Calculated properties

When a (110)-cut slab of Au5Y4La (thickness: approx. 10 Å) is calculated with HSE06, the work function is 3.21 eV.

When an Al4Ni3Ru(1 1 0) slab (P4/mmm) (thickness t = 4.2 Å) is calculated with PBEsol, the work function is 4.85 eV.

When a NbTiCAs(11-20) slab (P-3m1) (thickness t = 6.5 Å) is calculated with r²SCAN+D3(BJ)-ATM, the work function is 4.23 eV.

When a NiIrY2(0 1 0) slab (P2_1/m) (thickness t = 6.1 Å) is calculated with r2SCAN, the work function is 3.49 eV.